Simulation summary

BaPd2Si (space group Pmmn), (001) facet / r2SCAN meta-GGA / surface energy γ 0.5 J m-2
Na4MoO5 (space group P-1), element: Na, temperature: 600, vacancies: 2 / PET-MAD, by classical dynamics (remark: an upper limit) / log10 Na self-diffusivity (or upper limit) in MD simulations with a universal machine-learned force field at T = 600 K and 2% Na-site vacancy concentration -7.99 cm²/s / log₁₀ Na-ion conductivity (or upper bound) at 600 K with 2% Na vacancies from MD with a universal interatomic potential -3.00 S/cm
MgO: MgO with 1 B and 2 H added, and 1 Mg removed, in charge state +1, structure 5042a4 / our DFT code (PBEsol) / energy relative to the initial configuration -3.44 eV
NbRuAs (space group Ima2), (110) facet / r2SCAN meta-GGA / surface energy γ 1.8 J m-2
Si: the Si(001) surface with 1 N, 3 P and 2 H added, and 3 Si removed, structure b9956e / our DFT code (PBEsol) / energy relative to the initial configuration 0.04 eV
CsNbO3 (space group R-3) / r2SCAN+rVV10 / heat of formation -2.7 eV atom⁻¹
NbIO6 (space group P-42_1m) / r2SCAN+rVV10 / magnetic moment per atom 0.0 Bohr magnetons per atom
CaAu (space group I4_1/amd) / GGA-PBE / heat of formation -0.8 eV atom⁻¹
cation-first Al3InP2As2/Si2Ge5Sn interface with Si2Ge5Sn under −1.6% strain / our DFT code (r2SCAN) (remark: positive if it keeps its carrier in the second material) / valence band edge offset 1.30 eV
Bi2Hg5Si4F36 (space group R-3) / HSE06+D3 / computed minimum direct band gap 4.41 eV / mass per unit volume 5.82 g/cm3 / energy above the convex hull of competing phases 1 meV atom⁻¹
Eu2TeF2 (space group I4/mmm) / a learned potential, on slabs that it relaxed and DFT didn't / average surface energy of the equilibrium crystal shape from slabs relaxed with a machine-learned potential rather than DFT 0.59 J m-2 / area fraction of the dominant facet family in the Wulff shape (MLIP-relaxed slabs, no DFT relaxation) 69 % / flatness of the Wulff construction from slabs optimized with a machine-learned interatomic potential and not with DFT 1.15 / equilibrium crystal shape (ECS) elongation from MLFF-relaxed slabs without DFT relaxation 1 / sphericity Ψ of the Wulff construction from slabs optimized with a machine-learned interatomic potential and not with DFT 0.91
KMgVO4 (space group Pnma) / r2SCAN meta-GGA / energy above the convex hull of competing phases 87 meV atom⁻¹
tetragonal SiS2, V_{Si}^{×} center, Si-rich / r2SCAN meta-GGA / E_f 4.5 eV
Zr Σ7(21-30) grain boundary with Au and Pd solutes / VASP (PBEsol) / E_GB -0.179 J m-2 / E_seg -0.947 eV per solute / grain boundary expansion 0.632 Å
ZnInGaO4 (space group R3m) / r2SCAN meta-GGA / atomic volume 12 Å³/atom
HfSiO4 (space group I4_1/amd) / HSE06 hybrid DFT / computed E_gap 7.3 eV; vs measured: HfSiO4 (amorphous): band gap 6.0 eV
Pd5HgP (space group P4/mmm), (001) facet / PET-MAD, on a structure that it relaxed and DFT didn't / H adsorption energy from a machine-learned potential (structure relaxed with the same potential) -0.39 eV / S adsorption energy from a machine-learned potential (structure relaxed with the same potential) -0.99 eV / adsorption energy of H relative to that of S from a machine-learned potential (structures relaxed with the same potential) 0.60 eV
+0.5%-strained Br–Si–NH–Si(O)–OCH3 dimer / VASP (PBE, half hole) / left-atom Si 2p core level shift 1.32 eV / Si 2p binding energy shift of the right atom 1.69 eV
Y3ThP4 (space group Pm-3m) / r2SCAN meta-GGA / magnetic moment per atom 0.0 Bohr magnetons per atom
MgPtAu (space group Pnma) / r2SCAN meta-GGA / E_coh per atom 4.19 eV atom⁻¹ / DOS at E_F 0.333 per eV per atom
Bi2(TeO3)3 (space group P6_3/m) / r2SCAN meta-GGA / heat of formation -1.1 eV atom⁻¹
Zr2Co2PbBi (space group P-4m2), (001) facet / RPBE / energy of carbon adsorption with the revised Perdew–Burke–Ernzerhof (RPBE) functional 2.94 eV / CH3 adsorption energy using the revised PBE functional of Hammer, Hansen and Nørskov 0.39 eV / RPBE-calculated ΔE_ads(C) − ΔE_ads(CH3) 2.54 eV
Ni3Al2Si (space group Cmmm) / r2SCAN meta-GGA / mass per unit volume 6.26 g/cm3 / energy above the convex hull of competing phases 19 meV atom⁻¹ / E_coh per atom 4.90 eV atom⁻¹ / DOS at E_F 0.31 per eV per atom
LaThRu2 (space group Pm-3m) / r2SCAN+rVV10 / heat of formation -0.2 eV atom⁻¹
Cs2LiScCl6 (space group P-3m1) / r2SCAN+rVV10 / heat of formation -2.5 eV atom⁻¹
BaPdBiH (space group P3m1) / r2SCAN+rVV10 / magnetic moment per atom 0.0 Bohr magnetons per atom
Ca3AcCu3Si3 (space group P2_1/m), (100) facet / r2SCAN meta-GGA / surface energy γ 0.5 J m-2
NbOCl3 (space group P-421m) / r2SCAN+rVV10 / mass per unit volume 3.14 g/cm3 / energy above the convex hull of competing phases -20 meV atom⁻¹ / E_coh per atom 4.69 eV atom⁻¹; vs measured: NbOCl3 (P42/mnm): density 3.05 g/cm³
CsTaV2O8 (space group P2_1/m) / HSE06 hybrid DFT / computed minimum direct band gap 4.27 eV
Au2WTe4 (space group I-42m) / r2SCAN+rVV10 / magnetic moment per atom 0.0 Bohr magnetons per atom
CsLiLu2O4 (space group P6_3mc) / r2SCAN meta-GGA / computed E_gap 3.0 eV
Ca2Pb (space group Pnma), (100) facet / rev-vdW-DF2 / E_vac − E_VBM 3.0 eV